monoclinic ordered Zr0.5Ti0.5O2 (Cm) by hybrid DFT (HSE06) => mean distance from Ti to its 5 nearest neighbours 1.942 Å, mean distance from Zr to its 5 nearest neighbours 2.049 Å
monoclinic Ti2Hf2Sr4O11 (Pm) by DFT (r2SCAN) => mean distance from Ti to its 5 nearest neighbours 1.968 Å, mean distance from Hf to its 5 nearest neighbours 2.057 Å